Formula; Space group; Case; Theory; Remark; Result
SrHfO₃ perovskite (1 Ga replacing Hf, 1 H interstitial, 8-f.u. cell); -; minimum-energy configuration among those sampled, fully optimized, P1 symmetry, a ≤ b ≤ c in pseudocubic notation; LDA; the same calculation in r2SCAN+rVV10 missed its lab check; "soft-mode frequency along a 242 cm-1; soft-mode frequency along b 224 cm-1; soft-mode frequency along c 189 cm-1; soft-mode share of the ionic permittivity along a 0.11; soft-mode share of the ionic permittivity along b 0.09; soft-mode share of the ionic permittivity along c 0.10"
hydrogen interstitial near the interface of nitrided SiO₂ on polar 4H-SiC surfaces; -; interface 1: nitrided SiO₂/4H-SiC(0001), Si face, depth into amorphous SiO₂: 3.5 Å, bonded neighbors: 1 O (charge +1), 1 Si (charge -1); HSE; "one site in one model; a metastable level; this method missed its lab check; includes rebonding"; mass-weighted displacement ΔQ between the charge states (0/-1) 5.3 amu^½ Å
Ruddlesden-Popper Sr4Ti3O10; -; (001) film at -2% biaxial strain, space group Cmce, the ideal Ruddlesden-Popper cell's axes a ≤ b; GGA-PBEsol; the same calculation in PBEsol on the r2SCAN+rVV10 structure missed its lab check; "optical permittivity along a 5.80; optical permittivity along b 5.80; optical permittivity along c 5.46"
Si-Ge bond breaking by OH⁻(aq) in SiGe modeled as a Si(OH)₃-GeH₃ cluster; -; plus 3 explicit H2O, etchant conc. 1 M, proceeding associatively; r2SCAN-D4/SMD//B3LYP-D4; "this method missed its lab check; ωB97M-V's barriers for Ge and SiGe are far above those from measured etch rates"; "Gibbs energy barrier at 25 °C (largest rise from the reactants or any minimum reached first) 54.9 kJ/mol; log10 of the Eyring rate per bond in s⁻¹ (25 °C, 1 mol/L of etchant) 3.2"
molybdenite (MoS₂); P6₃/mmc, no. 194; Tiᵢ center; r2SCAN+rVV10 with HSE06 band edges; a lower state may be missing; "zero phonon line (hole capture at charge +1) 1.18 eV; relaxation energy (hole capture at charge +1) 0.08 eV; emission width at 300 K (hole capture at charge +1) 0.15 eV"
AlMe2Cl adsorbed on hydroxylated rutile SnO2(110), with 4.7 terminal OH and 4.7 bridging OH per nm²; -; intact molecule, surface coverage 0.78 nm^-2; r2SCAN+rVV10; "at best metastable, as a reacted form is lower in r2SCAN+rVV10; a bond of the surface opens"; "net Bader charge on the adsorbate 0.09 e; vacuum level shift on adsorption 0.47 eV"
Si(100)-(2×1) with mixed OH/H termination, one OH and one H on every dimer, all OH on a common side of the row; -; etch step (*Si)2(*SiH)Si(OH) + HF(g) + H2O(g) → (*Si)(*SiH)SiF(OH) + *SiH + H2O(g) (HF breaking the Si-Si back bond, with H2O as the proton's relay), cell area 1.18 nm²; transition-state theory on RPBE//r2SCAN+rVV10; "r2SCAN+rVV10 missed its lab check on barriers; a higher saddle may lie on the way"; "log10 of the rate constant of crossing the barrier in s⁻¹ (from the adsorbed state, 25 °C) -22.5; log10 of the rate constant of crossing the barrier in s⁻¹ (from the adsorbed state, 250 °C) -7.5; log10 of the rate constant of crossing the barrier in s⁻¹ (from the adsorbed state, 600 °C) 0.4"
amorphous oxide of In and Zn in the atomic ratio 1:3; -; "Zn atom (bonded to 4 O; 3.91 Å from the defect) at an O vacancy holding one H (charge -1; as H on metal; the missing O was bonded to 1 In and 3 Zn; nearest metals Zn at 2.0 Å, Zn at 2.1 Å, Zn at 2.4 Å, In at 2.5 Å and Zn at 3.1 Å)"; r²SCAN; "not checked against measurements; a learned potential made the glass; it may ionize in a larger cell; metals trap two of the electrons, and in HSE06 such forms are almost never as stable as charge +1; includes a lasting rearrangement of the glass; without the cell's charged background, about 0.2 eV higher per unit of positive charge; with the core hole its sign may differ"; "initial-state Zn 1s binding-energy shift (relative to its element's mean in the defect-free film) -0.06 eV; initial-state Zn 1s binding-energy shift (relative to the same atom without the defect) 0.18 eV"